DFT results

Calculations on monoclinic TaTiNa2O5F (Pc, No. 7) with r2SCAN meta-GGA yield a shear modulus G of 87.5 GPa and an elastic modulus of 212 GPa. Calculations on orthorhombic Bi2S3 with r²SCAN with spin-orbit coupling yield a valence-band-edge spin splitting calculated with r²SCAN of 0.000 meV, a r2SCAN-calculated Rashba SOC parameter α of the VB edge of 0.00 eV Å, a CB-edge spin splitting Δ_c from r2SCAN of 0.000 meV, a Rashba parameter at the conduction band minimum (r2SCAN) of 0.00 eV Å and a r2SCAN VBM valley splitting of 0.000 meV. Calculations on monoclinic Hg3Li8S6 (C2, No. 5) with r2SCAN meta-GGA yield a mass per unit volume of 4.41 g/cm^3, an energy relative to competing phases of 38 meV/atom and an atomization energy per atom of 2.95 eV/atom. With HSE06 hybrid DFT, we obtain for trigonal Cd4CsS4Br (P3m1, No. 156) a computed direct band gap of 2.37 eV, a mass per unit volume of 4.60 g/cm^3 and an energy relative to competing phases of 81 meV/atom. Calculations on hexagonal CoMn3YB (P6/mmm, No. 191) with r2SCAN meta-GGA yield a net magnetization of 1.66 Bohr magnetons per atom. Calculations on GdPtP (P-6m2) with r2SCAN meta-GGA yield a V/N of 19.4 Å³/atom. Calculations on hexagonal NbNaSe2 (P63/mmc, No. 194) with HSEsol yield a computed bandgap energy of 0.95 eV. With r²SCAN+rVV10, we obtain for Ac6NiI10 (P-1) a V/N of 45.1 Å³/atom.